Within HSE06 at r2SCAN's lattice, As on Te's site next to P on Te's site in zinc-blende CdTe (F-43m) (charge +1, Cs symmetry) is found to have a P–As bond length at the defect (64-site supercell, single k-point) of 2.297 Å.